{"compound": "BaYSe2F", "space_group": "No. 123", "method": "r2SCAN+rVV10", "u_rms of Ba along c at 298 K [Å]": 0.115, "root mean square atomic displacement (Ba, ⊥ c, 298 K) [Å]": 0.157, "u_rms of Y along c at 298 K [Å]": 0.072, "root mean square atomic displacement (Y, ⊥ c, 298 K) [Å]": 0.083, "u_rms of Se along c at 298 K [Å]": 0.157, "root mean square atomic displacement (Se, ⊥ c, 298 K) [Å]": 0.108}
{"compound": "K2SrZn2O4", "space_group": "C2/m", "method": "r2SCAN", "square root of the a-axis mean-square displacement of Zn at 298 K [Å]": 0.111, "RMS atomic displacement (Zn, b axis, 298 K) [Å]": 0.100, "u_rms of Zn along c at 298 K [Å]": 0.102, "square root of the a-axis mean-square displacement of O at 298 K [Å]": 0.104, "RMS atomic displacement (O, b axis, 298 K) [Å]": 0.096, "u_rms of O along c at 298 K [Å]": 0.097}